Computed values

With HSE06 + spin-orbit coupling, we obtain for holes in tetragonal ordered CuIn$_{0.5}$Ga$_{0.5}$Te$_2$ [No. 82] a Seebeck coefficient S at T = 900 K and doping concentration 1e+18 cm⁻³ of 586 uV/K, a Seebeck coefficient S at T = 900 K and doping concentration 1e+19 cm⁻³ of 396 uV/K, a Seebeck coefficient S at T = 900 K and doping concentration 1e+20 cm⁻³ of 211 uV/K and a Seebeck coefficient S at T = 900 K and doping concentration 1e+21 cm⁻³ of 84 uV/K.